Calculated properties

Within HISS, Th$_{4}$SiGe$_{3}$Se$_{4}$ (#12) (remark: doubtful: the cell and its end members may not have kept one structure) is found to have an energy of mixing from ThSiSe and ThGeSe in the I4/mmm structure of 1.233 meV/atom.